First-principles data

reaction Cu(cyclo[CCHCHCHCH])(P(CH3)3)* → Cu(P(CH3)3)* + cyclo[CCHCHCHCH]* on Al/Cu-terminated η2-CuAl(001) (axes b < c < a) by harmonic transition-state theory on r2SCAN+rVV10//rev-vdW-DF2 (remark: the same calculation in rev-vdW-DF2 missed its lab check on barriers) => log₁₀ of the forward rate constant k_f (s⁻¹) at 200 °C 5.5, log₁₀ of the forward rate constant k_f (s⁻¹) at 300 °C 6.8, log₁₀ of the forward rate constant k_f (s⁻¹) at 400 °C 7.8, common logarithm of the rate constant of the back reaction in s⁻¹ per site, at 300 °C and unit coverages 6.0
reaction Sc(Me-amd)Cp2* + H* → Sc(Me-amd)(Cp)* + CpH* on Sc/Si-terminated ScSi(010) (axes c < a < b), Me-amd: N,N'-dimethylacetamidinate by harmonic transition-state theory on r2SCAN+rVV10//rev-vdW-DF2 (remark: the same calculation in rev-vdW-DF2 missed its lab check on barriers; an adsorbate's ring lies on the surface, and has nearly left its metal; the path may rise further; only an estimate, as no saddle converged) => log10(k_f/s⁻¹) at 200 °C, per site at unit coverages -10.3, log10(k_f/s⁻¹) at 300 °C, per site at unit coverages -6.1, log10(k_f/s⁻¹) at 400 °C, per site at unit coverages -3.2
reaction AlH(N(CH3)2)2* → Al(N(CH3)2)2* + H* on Al-terminated NiAl(100) by harmonic transition-state theory on RPBE//rev-vdW-DF2 => log₁₀ of the forward rate constant k_f (s⁻¹) at 200 °C 8.3, log₁₀ of the forward rate constant k_f (s⁻¹) at 300 °C 9.2, log₁₀ of the forward rate constant k_f (s⁻¹) at 400 °C 9.8, common logarithm of the rate constant of the back reaction in s⁻¹ per site, at 300 °C and unit coverages 8.6, log10 of the reactive uptake coefficient per gas-surface collision at T = 300 °C 0.0
splitting of chemisorbed AlH3Cl into adsorbed AlH3 and a chlorine adatom on Al-terminated Ni2Al3(10-11) by harmonic transition-state theory on r2SCAN+rVV10//rev-vdW-DF2 (remark: the same calculation in rev-vdW-DF2 missed its lab check on barriers) => log₁₀ of the forward rate constant k_f (s⁻¹) at 200 °C 8.8, log₁₀ of the forward rate constant k_f (s⁻¹) at 300 °C 9.5, log₁₀ of the forward rate constant k_f (s⁻¹) at 400 °C 10.0, common logarithm of the rate constant of the back reaction in s⁻¹ per site, at 300 °C and unit coverages 8.2
reaction chd* → cyclo[CH2CHCHCHCHCH]* + H* on Ru(0001) precovered with 2.9 tmm per nm², 1.02 nm² cell, chd: 1,3-cyclohexadiene, tmm: trimethylenemethane by harmonic transition-state theory on rev-vdW-DF2 (remark: this method missed its lab check on clean surfaces' barriers; may be too fast, as any rise to the separated fragments isn't counted) => log₁₀ of the forward rate constant k_f (s⁻¹) at 200 °C 2.0, log₁₀ of the forward rate constant k_f (s⁻¹) at 300 °C 3.3, log₁₀ of the forward rate constant k_f (s⁻¹) at 400 °C 4.2, log10(s_r) at 300 °C, with s_r the reactive sticking coefficient without blocking by the layer -9.5
conversion of the ring species cyclo[CH2CH2CH2CH2CH]* to cyclo[CH2CH2CH2CHCH]* with release of H* onto Cu(111) by harmonic transition-state theory on optB88-vdW//rev-vdW-DF2 (remark: the same calculation in rev-vdW-DF2 missed its lab check on barriers) => log₁₀ of the forward rate constant k_f (s⁻¹) at 200 °C 7.4, log₁₀ of the forward rate constant k_f (s⁻¹) at 300 °C 8.4, log₁₀ of the forward rate constant k_f (s⁻¹) at 400 °C 9.1, common logarithm of the rate constant of the back reaction in s⁻¹ per site, at 300 °C and unit coverages 6.1
scission of surface-bound CHCCHCHC into surface-bound CCHCHC and CH on Pt(111) by harmonic transition-state theory on rev-vdW-DF2 (remark: this method missed its lab check on barriers; the saddle has no imaginary mode on a rigid slab) => log₁₀ of the forward rate constant k_f (s⁻¹) at 200 °C -0.6, log₁₀ of the forward rate constant k_f (s⁻¹) at 300 °C 1.8, log₁₀ of the forward rate constant k_f (s⁻¹) at 400 °C 3.5, common logarithm of the rate constant of the back reaction in s⁻¹ per site, at 300 °C and unit coverages -1.2
CHNH2* → NH2* + CH* on Al/Ru-terminated RuAl(110) by harmonic transition-state theory on rev-vdW-DF2 (remark: this method missed its lab check on barriers) => log₁₀ of the forward rate constant k_f (s⁻¹) at 200 °C 9.4, log₁₀ of the forward rate constant k_f (s⁻¹) at 300 °C 10.1, log₁₀ of the forward rate constant k_f (s⁻¹) at 400 °C 10.7, common logarithm of the rate constant of the back reaction in s⁻¹ per site, at 300 °C and unit coverages 3.3
the reaction CH3OH* → CH2OH* + H* on Ir(211) precovered with 1.6 hfac per nm², 1.82 nm² cell, hfac: hexafluoroacetylacetonate by harmonic transition-state theory on rev-vdW-DF2 (remark: this method missed its lab check on clean surfaces' barriers) => log₁₀ of the forward rate constant k_f (s⁻¹) at 200 °C 7.6, log₁₀ of the forward rate constant k_f (s⁻¹) at 300 °C 8.5, log₁₀ of the forward rate constant k_f (s⁻¹) at 400 °C 9.1, common logarithm of the rate constant of the back reaction in s⁻¹ per site, at 300 °C and unit coverages 3.4
the reaction CO2* → CO* + O* on Si-terminated tetragonal MoSi2(112) precovered with 7.3 O per nm², 1.24 nm² cell by harmonic transition-state theory on rev-vdW-DF2 (remark: this method missed its lab check on clean surfaces' barriers; the surface itself rearranges; the layer rearranges into a lower form than its reference; the layer has a lower arrangement that the search missed; counts from the reactant's rearranged layer; the top may be too high, as its layer is in a higher form than the reactant's; may include a further rebuilding of the surface; only an estimate, as no saddle converged) => log₁₀ of the forward rate constant k_f (s⁻¹) at 200 °C 1.8, log₁₀ of the forward rate constant k_f (s⁻¹) at 300 °C 3.7
dissociation of adsorbed CH3CH2I into adsorbed C2H5 and I on Mo(110) at an EtCp precoverage of 2.3 nm⁻², 1.75 nm² cell by harmonic transition-state theory on rev-vdW-DF2 (remark: this method missed its lab check on clean surfaces' barriers; the barrier may be too high, as the path starts above the reactants' lowest state; the barrier may be too low, as DFT didn't follow the whole path) => log₁₀ of the forward rate constant k_f (s⁻¹) at 200 °C 9.4, log₁₀ of the forward rate constant k_f (s⁻¹) at 300 °C 10.0, log₁₀ of the forward rate constant k_f (s⁻¹) at 400 °C 10.5, common logarithm of the rate constant of the back reaction in s⁻¹ per site, at 300 °C and unit coverages -5.8
elementary step SiHCl3* → SiCl3* + H* on RuSi(110) (CsCl structure, Ru/Si termination) precovered with 12.3 O nm⁻², 0.97 nm² cell by harmonic transition-state theory on rev-vdW-DF2 (remark: this method missed its lab check on clean surfaces' barriers; the surface itself rearranges; the layer rearranges into a lower form than its reference; the layer has a lower arrangement that the search missed; the barrier may be too high, as the path starts above the reactants' lowest state; counts from the reactant's rearranged layer; the top may be too high, as its layer is in a higher form than the reactant's; the search may have missed a lower arrangement of the layer; may include a further rebuilding of the surface; may be too fast, as any rise to the separated fragments isn't counted) => log₁₀ of the forward rate constant k_f (s⁻¹) at 200 °C -4.8, log₁₀ of the forward rate constant k_f (s⁻¹) at 300 °C -1.8, log₁₀ of the forward rate constant k_f (s⁻¹) at 400 °C 0.3
reaction EtCpH* → (EtCp)* + H* on Si-terminated NiSi2(111) precovered with 13.0 Si per nm², 1.15 nm² cell, EtCpH: 1-ethylcyclopentadiene by harmonic transition-state theory on optB88-vdW//rev-vdW-DF2 (remark: the same calculation in rev-vdW-DF2 missed its lab check on clean surfaces' barriers; the surface itself rearranges; the barrier may be too high, as the path starts above the reactants' lowest state) => log₁₀ of the forward rate constant k_f (s⁻¹) at 200 °C -0.8, log₁₀ of the forward rate constant k_f (s⁻¹) at 300 °C 1.9, log₁₀ of the forward rate constant k_f (s⁻¹) at 400 °C 3.8
cyclo[C(CH2)CHCHCHCH]* → cyclo[C(CH)CHCHCHCH]* + H* over Si-terminated HfSi(210) in the b < c < a axis setting by harmonic transition-state theory on r2SCAN+rVV10//rev-vdW-DF2 (remark: the same calculation in rev-vdW-DF2 missed its lab check on barriers) => log₁₀ of the forward rate constant k_f (s⁻¹) at 200 °C 1.8, log₁₀ of the forward rate constant k_f (s⁻¹) at 300 °C 3.7, log₁₀ of the forward rate constant k_f (s⁻¹) at 400 °C 5.1, common logarithm of the rate constant of the back reaction in s⁻¹ per site, at 300 °C and unit coverages 6.4, log10 of the reactive uptake coefficient per gas-surface collision at T = 300 °C 0.0
SiH3N(CH3)2(ads) → N(CH3)2(ads) + SiH3(ads) on Si-terminated TiSi2(111) (C54 phase) precovered with 10.3×10¹⁴ Cl atoms/cm², 1.36 nm² cell by harmonic transition-state theory on rev-vdW-DF2 (remark: this method missed its lab check on clean surfaces' barriers; the surface itself rearranges; the layer rearranges into a lower form than its reference; it may split as it lands; the layer has a lower arrangement that the search missed; the barrier may be too high, as the path starts above the reactants' lowest state; counts from the reactant's rearranged layer; the top may be too high, as its layer is in a higher form than the reactant's; may include a further rebuilding of the surface; DFT didn't follow the whole path; may be too fast, as any rise to the separated fragments isn't counted) => log₁₀ of the forward rate constant k_f (s⁻¹) at 200 °C -18.9, log₁₀ of the forward rate constant k_f (s⁻¹) at 300 °C -13.8, log₁₀ of the forward rate constant k_f (s⁻¹) at 400 °C -10.2
decomposition of SiH4* to SiH3* + H* over silicon-terminated Mo3Si(110) with preadsorbed bromine (7.4 atoms/nm²), 1.35 nm² cell by harmonic transition-state theory on r2SCAN+rVV10//rev-vdW-DF2 (remark: the same calculation in rev-vdW-DF2 missed its lab check on clean surfaces' barriers) => log₁₀ of the forward rate constant k_f (s⁻¹) at 200 °C 4.3, log₁₀ of the forward rate constant k_f (s⁻¹) at 300 °C 5.4, log₁₀ of the forward rate constant k_f (s⁻¹) at 400 °C 6.1, log10(s_r) at 300 °C, with s_r the reactive sticking coefficient without blocking by the layer -6.8
the reaction Rh(acac)(CO)2* + O* → Rh(acac)(CO)* + CO2* on Rh(100), acac: acetylacetonate by harmonic transition-state theory on optB88-vdW//rev-vdW-DF2 (remark: the same calculation in rev-vdW-DF2 missed its lab check on barriers) => log10(k_f/s⁻¹) at 200 °C, per site at unit coverages -3.5, log10(k_f/s⁻¹) at 300 °C, per site at unit coverages -0.5, log10(k_f/s⁻¹) at 400 °C, per site at unit coverages 1.7, common logarithm of the rate constant of the back reaction in s⁻¹ per site, at 300 °C and unit coverages 5.9
SiH3N(CH3)2* → N(CH3)2* + SiH3* on Nb-precovered, Si-terminated NbSi2(10-12) (16.9 Nb/nm²), 1.53 nm² cell by harmonic transition-state theory on r2SCAN+rVV10//rev-vdW-DF2 (remark: the same calculation in rev-vdW-DF2 missed its lab check on clean surfaces' barriers; the surface itself rearranges; the layer rearranges into a lower form than its reference; an adsorbed state may be short-lived; it may split as it lands; counts from the reactant's rearranged layer; the layer is metastable; only an estimate, as no saddle converged; may be too fast, as any rise to the separated fragments isn't counted) => log₁₀ of the forward rate constant k_f (s⁻¹) at 200 °C 12.4, log₁₀ of the forward rate constant k_f (s⁻¹) at 300 °C 12.4, log₁₀ of the forward rate constant k_f (s⁻¹) at 400 °C 12.5
SiH3Cl* dissociation to SiH3* + Cl* on the Co/Si termination of CoSi(100), Cp-precovered at 1.9 nm⁻², 1.56 nm² cell by harmonic transition-state theory on optB88-vdW//rev-vdW-DF2 (remark: the same calculation in rev-vdW-DF2 missed its lab check on clean surfaces' barriers; it may split as it lands; the barrier may be too high, as the path starts above the reactants' lowest state) => log₁₀ of the forward rate constant k_f (s⁻¹) at 200 °C 7.0, log₁₀ of the forward rate constant k_f (s⁻¹) at 300 °C 8.0, log₁₀ of the forward rate constant k_f (s⁻¹) at 400 °C 8.7
Langmuir–Hinshelwood step H2* + Cl* → HCl* + H* on Cl-precovered (6.9 Cl per nm²) Ni/Si-terminated NiSi(111), 1.16 nm² cell by harmonic transition-state theory on optB88-vdW//rev-vdW-DF2 (remark: the same calculation in rev-vdW-DF2 missed its lab check on clean surfaces' barriers; the layer rearranges into a higher form than its reference, and a lower one may exist) => log10(k_f/s⁻¹) at 200 °C, per site at unit coverages -0.4, log10(k_f/s⁻¹) at 300 °C, per site at unit coverages 1.3, log10(k_f/s⁻¹) at 400 °C, per site at unit coverages 2.5, common logarithm of the rate constant of the back reaction in s⁻¹ per site, at 300 °C and unit coverages 8.1
SiH4* → SiH3* + H* on Cl-precovered, Si-terminated tetragonal WSi2(112) (8.0 Cl/nm²), 1.24 nm² cell by harmonic transition-state theory on RPBE//rev-vdW-DF2 (remark: the surface itself rearranges; the layer rearranges into a lower form than its reference; the layer has a lower arrangement that the search missed; counts from the reactant's rearranged layer; may include a further rebuilding of the surface; the reactant is unbound in this method, so this means little) => log₁₀ of the forward rate constant k_f (s⁻¹) at 200 °C -11.6, log₁₀ of the forward rate constant k_f (s⁻¹) at 300 °C -7.6, log₁₀ of the forward rate constant k_f (s⁻¹) at 400 °C -4.8
Hf(NH)I3* → HfI3* + NH* on Hf/N-terminated HfN(100) by harmonic transition-state theory on RPBE//rev-vdW-DF2 (remark: no saddle was found on the path) => log₁₀ of the forward rate constant k_f (s⁻¹) at 200 °C -11.9, log₁₀ of the forward rate constant k_f (s⁻¹) at 300 °C -7.4, log₁₀ of the forward rate constant k_f (s⁻¹) at 400 °C -4.2, common logarithm of the rate constant of the back reaction in s⁻¹ per site, at 300 °C and unit coverages 8.9
decomposition of chemisorbed or physisorbed SiI3CH2CHCH2 to surface-bound SiI2CH2CHCH2 and I on Co/Si-terminated CoSi2(110) by harmonic transition-state theory on optB88-vdW//rev-vdW-DF2 (remark: the same calculation in rev-vdW-DF2 missed its lab check on barriers) => log₁₀ of the forward rate constant k_f (s⁻¹) at 200 °C 6.2, log₁₀ of the forward rate constant k_f (s⁻¹) at 300 °C 7.4, log₁₀ of the forward rate constant k_f (s⁻¹) at 400 °C 8.2, common logarithm of the rate constant of the back reaction in s⁻¹ per site, at 300 °C and unit coverages -5.8, log10 of the reactive uptake coefficient per gas-surface collision at T = 300 °C 0.0
reaction Ta(CH3NCH2)(N(CH3)2)4* → Ta(N(CH3)2)4* + CH3NCH2* on N-terminated ε-TaN(10-11) by harmonic transition-state theory on RPBE//rev-vdW-DF2 => log₁₀ of the forward rate constant k_f (s⁻¹) at 200 °C 11.8, log₁₀ of the forward rate constant k_f (s⁻¹) at 300 °C 12.1, log₁₀ of the forward rate constant k_f (s⁻¹) at 400 °C 12.2, common logarithm of the rate constant of the back reaction in s⁻¹ per site, at 300 °C and unit coverages -8.0